Calculations on cubic ordered Ga0.75Al0.25N (P-43m) (+0.8% biaxial strain parallel to (001)) with PET-OMat-S (machine-learned potential) yield a volume of 11.6 Å³/atom.

Calculations on Nb7Pt (I4/mmm) (on the lattice of V7Pt) with r2SCAN yield a lowest optical phonon at the zone centre (negative if imaginary) of 167.6 cm⁻¹.